Calculated properties

HSE06 run on wurtzite GaN in P63mc, Ca on Ga's site next to Mg on Ga's site, charge 0, spin 1, about C1 symmetry, nucleus: N with 3 Ga at 1.95 to 1.99 Å and 1 Ca at 2.27 Å, 3.85 Å from the atom with the most spin finished: ¹⁴N isotropic hyperfine coupling constant = 13.6 MHz, nitrogen-14 anisotropic hyperfine parameter (A∥ − a)/2 = 17.6 MHz, ¹⁴N NQCC = 3.96 MHz, EFG asymmetry parameter η = 0.03, net spin within the atom's Voronoi cell = 0.749 electrons, s-projected spin magnetization within the atom's PAW sphere = 0.019 electrons
DD-PBE0 on HSE06 geometries run on h-boron nitride, pair made of Mg on the B site and interstitial H, at the measured lattice, charge +1, spin 1/2, about C1 symmetry, nucleus: N with 2 B at 1.41 to 1.42 Å and 1 Mg at 1.96 Å, 2.69 Å from the atom with the most spin finished: ¹⁴N isotropic hyperfine coupling constant = 28.7 MHz, nitrogen-14 anisotropic hyperfine parameter (A∥ − a)/2 = 11.2 MHz, ¹⁴N NQCC = -1.17 MHz, net spin within the atom's Voronoi cell = 0.209 electrons
HSE06 run on wurtzite AlN in P63mc, Hf on Al's site next to O on N's site, charge +1, spin 1/2, about C1 symmetry, nucleus: N with 4 Al at 1.88 to 1.90 Å, 3.61 Å from the atom with the most spin finished: ¹⁴N isotropic hyperfine coupling constant = 25.2 MHz, nitrogen-14 anisotropic hyperfine parameter (A∥ − a)/2 = 2.06 MHz, net spin within the atom's Voronoi cell = 0.057 electrons, s-projected spin magnetization within the atom's PAW sphere = 0.008 electrons, site-projected net spin of p character (PAW sphere) = 0.025 electrons